Computed values

LuVO4 (C2/c, no. 15), substitutional Ir on the Lu site, 1 in 4
functional: HSE06 hybrid DFT
lattice constant a: 4.915 Å
lattice constant c: 11.19 Å
mean distance from the doped site to its 8 nearest neighbours: 2.334 Å
change in volume per atom: -1.026 %